Computed values

According to r2SCAN+rVV10, the Na₇Al₂Sb₅(010) surface (P2₁/m) has a surface energy of 0.51 J/m2. According to r2SCAN+rVV10, the Cs₂HfSe₃(221) surface (Cmcm) has a surface energy of 0.36 J/m2. At the r2SCAN meta-GGA level, the Ca₂Pd₃(011) surface (Immm) shows a surface energy of 1.00 J/m2. At the r2SCAN meta-GGA level, the NiRh₁₄(111) surface (P4₂/mnm) shows a surface energy of 2.08 J/m2. At the r2SCAN meta-GGA level, the (210) surface of Mg3HgO4 (Pmn21) shows a surface energy of 1.16 J/m2. At the r2SCAN meta-GGA level, the Sc₂OsZn(331) surface (Fm3̄m) shows a surface energy of 1.71 J/m2. At the r2SCAN meta-GGA level, the ZrCrSi(112) surface (Pnma) shows a surface energy of 2.02 J/m2. According to r2SCAN meta-GGA, the Ti₂Rh₅Ga(201) surface (Pbam) has a surface energy of 2.24 J/m2. At the r2SCAN+rVV10 level, the Ca₆HfO₈(311) surface (Fm3̄m) (remark: may be polar) shows a surface energy of 1.61 J/m2. According to r2SCAN meta-GGA, the Y₂OsC₂(101) surface (Pnma) has a surface energy of 1.46 J/m2. According to r2SCAN meta-GGA, the (101) surface of CaIrAl4Si2 (P4/mmm) has a surface energy of 1.19 J/m2. According to r2SCAN meta-GGA, the Fe₂Co₂Al(103) surface (I4/mmm) has a surface energy of 2.79 J/m2. According to r2SCAN meta-GGA, the V₆CoRh(100) surface (Pm3̄) has a surface energy of 2.95 J/m2. At the r2SCAN+rVV10 level, the Sc₃ZrO(112) surface (P4/mmm) shows a surface energy of 1.52 J/m2. According to r2SCAN+rVV10, the (0001) surface of ZnS2O6F2 (P-3) has a surface energy of 0.10 J/m2. According to r2SCAN meta-GGA, the Ho₂Al₃(151) surface (Fdd2) has a surface energy of 1.29 J/m2.